Within PBEsol ΔSCF on r²SCAN+rVV10 geometries, a surface Cu atom (bonded to 9 Cu, and to F of the adsorbate; 0.1 Å above the adsorbate-free surface's top heavy atom; one of 2 alike) beside intact adsorbed GaF3 on clean Cu(111) (surface coverage 1.14 nm⁻²) (remark: its lab check passed, but had no case like this) is found to have a Cu 2p3/2 binding energy (referenced to the Fermi level, calibrated to one measured line) of 932.35 eV and an E_B(Cu 2p3/2) − E_B(substrate Cu 2p3/2) of -0.46 eV.